Calculated properties

SiCl2 adsorbed on bare TiSi2(001), Strukturbericht type C54, associative (non-dissociative) adsorption at 0.64 nm⁻² / optB88-vdW (remark: the thin slab distorts; the surface is metastable, as it has a lower form; at best metastable, as a reacted form is lower in r2SCAN+rVV10) / shortest Si(ads)–Si(surf) bond 2.25 Å
free-standing brookite TiO2(001) slab with 7 cation layers, indexed with a = 9.2 Å, b = 5.4 Å, c = 5.1 Å, no adsorbates / r²SCAN on r²SCAN+rVV10 geometries (remark: not checked against measurements; these methods wrongly put other TiO2 phases below rutile) / energy with the rutile-structured bulk (P42/mnm) taken as zero 226.0 meV per cation / energy of the bulk counterpart above bulk rutile (P42/mnm) -28.7 meV per cation
ZrCp(NMe2)3 adsorbed on θ-TaN(0001), with a full layer of NH in the places of the next N, associative (non-dissociative) adsorption at 1.12 nm⁻² / r²SCAN+rVV10 (remark: an idealized termination) / surface distortion energy 0.03 eV / adsorbate deformation energy 0.08 eV / interaction energy (E_int) of the distorted fragments, adsorbate and surface -1.02 eV / adsorption energy contribution from nonlocal vdW correlation -0.84 eV
low quartz (SiO2), pair made of an oxygen vacancy defect and silicon-site aluminum (Vac_O–Al_Si), charge 0, spin 1/2, about C1 symmetry, nucleus: Si with 3 O at 1.60 to 1.61 Å, with the most spin / DD-PBE0 on HSE06 geometries (remark: this charge is never the stable one; the isotropic part lacks core polarization) / ²⁹Si Fermi contact term -722 MHz / anisotropic HF interaction constant b for ²⁹Si (defined by A∥ = a + 2b) -46.6 MHz